DFT results

Q: What does r2SCAN meta-GGA give for ordered PbTe0.5Se0.5 [Ima2] (on the lattice of In2TeSe)?
A: The near-Fermi-level density of states (DOS, window half-width ≈ 0.4 eV) is 0.286 states/eV per atom.

Q: What does GGA-PBEsol give for TaSiC2 [P-4m2] (on the lattice of TiSiC2)?
A: The lowest optical phonon frequency at Γ (imaginary shown as negative) is 175.1 1/cm.

Task: estimate the r2SCAN meta-GGA result for NiAs-type NbS [P6_3/mmc] (-0.75% uniaxial strain along [11-20]).
Answer: computed band-gap energy 0.00 eV

Q: What does SevenNet-l3i5+D3(BJ) (machine-learned potential) give for AlCsSe2 [C2/c]?
A: The K_0 is 13 GPa.

Q: What does GGA-PBEsol give for In2Zn2N2SO [Pm]?
A: The average distance from the In site to its 3 nearest neighbors is 2.138 angstrom.

Task: estimate the vdW-DF3-opt2 result for Cu2Ag3F7 [I4/mmm] (at 16 GPa).
Answer: near-Fermi-level density of states (DOS, window half-width ≈ 0.4 eV) 0.275 states/eV per atom

Task: estimate the HSE06 hybrid DFT result for ordered Mg2SnS1.5Te1.5 [P3m1].
Answer: computed min. direct gap 1.183 eV

Q: What does SevenNet-l3i5 (machine-learned potential) give for HfVCSi [R3m]?
A: The volume per atom is 13.5 A^3/atom.

Task: estimate the MACE-MPA-0 (machine-learned potential) result for Al4CuCo2 [R-3m].
Answer: volume per atom 13.1 A^3/atom

Task: estimate the MACE-MPA-0 (machine-learned potential) result for Zn3NiBa2Si2 [P3m1].
Answer: polycrystalline shear modulus in the Voigt-Reuss-Hill approximation 25.59 GPa, Hill Young's modulus E_H 65.51 GPa, elastic tensor component C11 104.6 GPa, elastic tensor component C12 45.48 GPa, elastic tensor component C13 25.41 GPa and elastic tensor component C33 65.02 GPa

Q: What does optB88-vdW give for Mo4Co2Ta3 [P-3m1]?
A: The magnetic moment is 0.36 μB per atom.

Task: estimate the N12 result for LuPO4 [I4_1/amd] (on the lattice of LuSbO4).
Answer: median photon energy of the optical transitions 9.966 eV

Task: estimate the rev-vdW-DF2 result for MgSr2GeN [P2_1/m] (remark: doubtful: it includes the strain energy of another functional's geometry).
Answer: enthalpy of formation -0.64 eV per atom

Q: What does HISS give for BiSnCu [R-3m] (at 6 GPa)?
A: The computed band-gap energy is 0.00 eV.

Q: What does rev-vdW-DF2 give for ordered HfSe1.8Te0.2 [P3m1] (-1% biaxial strain in the (0001) plane)?
A: The volume per atom is 24.9 A^3/atom.

Task: estimate the MACE-MPA-0 (machine-learned potential) result for CrNb3C3 [R3m].
Answer: elastic tensor component C44 129.2 GPa, Poisson's ratio (Hill) 0.311, longitudinal wave velocity of the polycrystalline aggregate 7.960 km s⁻¹, speed of sound (shear waves, polycrystal) 4.172 km s⁻¹ and Θ_D (elastic) 614.2 K

Q: What does GFN1-xTB (tight binding) give for Pb3GeSe4 [R-3m]?
A: The K_0 is 97 GPa.

Task: estimate the r2SCAN meta-GGA result for ZrCuP2 [P4/nmm].
Answer: enthalpy of formation -0.85 eV per atom

Task: estimate the r2SCAN+D3(BJ) result for SnNbS2Se2 [C2/m].
Answer: volume per atom 23.5 A^3/atom

Q: What does HSE06 hybrid DFT give for PdRuHf2P2 [I-42d]?
A: The volume per atom is 17.4 A^3/atom.

Task: estimate the PBEsol+DMFT result for Ti2LaBaO6 [P4/mmm] (at 10 GPa).
Answer: long-time d-shell moment in the paramagnet (maximum over sites) 0.161 μB, max. instantaneous d moment 1.260 μB and quasiparticle mass renormalisation 1.346

Q: What does MACE-MPA-0 (machine-learned potential) give for Sr2SnMg2Se5 [I4mm]?
A: The lowest optical phonon frequency at Γ (imaginary shown as negative) is -92.99 1/cm.

Task: estimate the OFR2 result for CrNb3Ti2N6 [P3m1].
Answer: near-Fermi-level density of states (DOS, window half-width ≈ 0.4 eV) 0.430 states/eV per atom, spin polarisation in the vicinity of the Fermi level 0.71 % and max. atomic spin moment m_s 2.357 μB

Task: estimate the PET-OMat-S (machine-learned potential) result for MoTi3HfC5 [R3m] (remark: without LO-TO splitting).
Answer: top zone-centre optical mode 706 1/cm